DFT results

rev-vdW-DF2 gives C6H6 adsorbed on Mo(111) (slab area 1.2 × 10⁻¹⁴ cm² per cell) an eΦ at an adsorbate coverage of 0.8 per nm² of 3.84 eV, an average Bader charge per adsorbate at a coverage of 0.8 nm⁻² of -1.13 e, an eΦ at an adsorbate coverage of 1.7 per nm² of 3.57 eV, an average Bader charge per adsorbate at a coverage of 1.7 nm⁻² of -0.85 e, an eΦ at an adsorbate coverage of 2.5 per nm² of 3.45 eV and an average Bader charge per adsorbate at a coverage of 2.5 nm⁻² of -0.91 e.